DFT results

Task: estimate the DD-PBE0 on HSE06 geometries result for the complex formed by a substitutional Ti impurity at the Zr site and a substitutional F impurity at the O site in baddeleyite (ZrO2) (charge -1, spin 1, on the O site with 3 Zr at a mean 2.09 Å, about C1 symmetry, nucleus: O with 2 Zr at 1.99 to 2.07 Å and 1 Ti at 2.14 Å, 2.14 Å from the atom with the most spin).
Answer: ¹⁷O isotropic hyperfine coupling constant 3.50 MHz, anisotropic ¹⁷O hyperfine coupling constant b (A∥ = a + 2b) 0.38 MHz, ¹⁷O quadrupolar coupling constant CQ -0.62 MHz and net unpaired spin inside the atomic Voronoi polyhedron 0.038 electrons

Task: estimate the ωB97M-V/SMD//B3LYP-D4 with no outer waters result for the [Ce(C5H7NO4)(H2O)5]⁺ cation in water (square antiprismatic, doublet, ligand bound by 1 amine N and 2 carboxyl O; ligand, in any protonation state: L-glutamate).
Answer: Wiberg bond order of the Ce–O(carboxyl) bond 0.46, Wiberg bond index between Ce and the amine N of the ligand 0.32, min. Ce–O(aqua) Wiberg bond order (WBO) 0.28 and greatest Ce–Ow Wiberg index among the water ligands 0.29

Q: What does r2SCAN on HSE06 geometries give for the complex formed by a substitutional Zr impurity at the Hf site and a substitutional Sc impurity at the Hf site in monoclinic HfO2 (#14) (charge +1, spin 1, about C1 symmetry, nucleus: O with 3 Hf at 2.04 to 2.20 Å, 4.03 Å from the atom with the most spin) (remark: in a test radical the isotropic part was over 25% off the all-electron value)?
A: The ¹⁷O isotropic hyperfine coupling constant is -11.8 MHz and the anisotropic ¹⁷O hyperfine coupling constant b (A∥ = a + 2b) is -9.94 MHz.

Q: What does LAK on r2SCAN geometries give for an In atom (bonded to 6 O; 3.64 Å from the defect) at interstitial H (charge +1; as a hydroxyl; nearest metals Ga at 2.4 Å, Zn at 2.6 Å, In at 2.7 Å, Ga at 3.2 Å and Zn at 3.3 Å) in low-density non-crystalline InGaZnO4 (mass density 4.75 g/cm³) (remark: such values missed their lab check, which had only other elements; a learned potential made the glass; includes a lasting rearrangement of the glass)?
A: The ¹¹⁵In NMR quadrupolar coupling parameter C_Q is -190 MHz.

Q: What does r2SCAN+rVV10 give for a surface Co atom (bonded to 7 Si, and to Al of the adsorbate; 0.5 Å below the adsorbate-free surface's top heavy atom) beside reacted AlMeCl2 (split into AlCl2 (on Co) and CH3 (on Si)) on CoSi2(111) (bare, Si-Co-Si termination) (0.91 nm⁻² coverage) (remark: other products may be lower)?
A: The min. Co-Si bond distance is 2.25 Å, the distance from Co to its farthest bonded Si neighbor is 2.39 Å and the length of the Co-Al bond to the adsorbed species is 2.36 Å.

Q: What does B3LYP-D4/C-PCM give for the fourth transition state in the aqueous cleavage of the Si-O bond of SiF3-OSi(OSiH3)3 (a cluster model of SiO2) by water (helped by H3PO4) (3 further explicit waters, etchant at 1 mol/L, associative path; at this point: Si-O breaks)?
A: The length of the Si–O bond to the leaving group is 2.194 Å and the imaginary-mode frequency νi (magnitude) is 125 cm^-1.

Q: What does harmonic transition-state theory on rev-vdW-DF2 give for the decomposition of surface-bound Ir(CH2CHCH2) to surface-bound Ir(CH2CHCH) and H on Si-terminated IrSi(011) (b < a < c) bearing an Cl precoverage of 2.5 per nm² (simulation cell of 1.57 nm² in the surface plane) (remark: this method missed its lab check on clean surfaces' barriers; the barrier may be too low, as DFT didn't follow the whole path)?
A: The log10(k1/s⁻¹), forward step, T = 200 °C is -5.1, the log10(k1/s⁻¹), forward step, T = 300 °C is -1.8, the log10(k1/s⁻¹), forward step, T = 400 °C is 0.6 and the log10 of the reverse rate constant in s⁻¹ at 300 °C, per site at unit coverages is 3.0.

Task: estimate the r2SCAN+rVV10 result for the reaction O-Sb(OEt)2* + H2O + H2O → O-Sb(OH)(OEt)* + EtOH + H2O (co-reactant's ligand exchange; following O-H* + Sb(OEt)3 → O-Sb(OEt)2* + EtOH; the grafted Sb is bonded to one O of the surface) on alpha-cristobalite SiO2 (101) surface, single silanol coverage 4.9 /nm² (1.63 nm² slab cell).
Answer: r(Sb-O), bond formed, in the product geometry 1.96 Å